Simulation summary

clean (110) facet of W, reaction HfI4 → HfI3* + I* at a full inhibitor layer of aniline (bound by aniline → C6H6N* + ½ H2; 2.7 per nm²), 1.48 nm² cell / r2SCAN+rVV10 (remark: not checked against measurements; a higher saddle may lie on the way) / apparent activation energy relative to the separated reactants -0.91 eV / E_a from the adsorbed state 0.14 eV / change in transition-state energy due to the inhibitor (inhibited − uninhibited, most favorable site on each) 4.28 eV